Calculated properties

We ran GFN1-xTB (tight binding) on CV2 (space group P-3m1) (+2% (11-20) biaxial strain) and found that its ΔE vs. the undeformed cell is 10.77 meV atom⁻¹ and its average in-plane stress (tensile positive) is 4.537 GPa.
We ran SevenNet-l3i5 (machine-learned potential) on Ca4CoNi3Ga8 (space group Cm) and found that its heat of formation is -0.49 eV per atom.